Computed values

Calculations on Zr₃TiNb₂N₆ (#6) (under uniaxial strain of +3% in the [100] direction) with PBE yield a lattice constant a of 5.662 Å, a lattice constant b of 3.146 Å, a lattice constant c of 7.715 Å, a density of 7.145 g/cm³, a mean distance to the nearest neighbour of 2.210 Å and a shortest distance from N to its first shell of neighbours of 2.156 Å.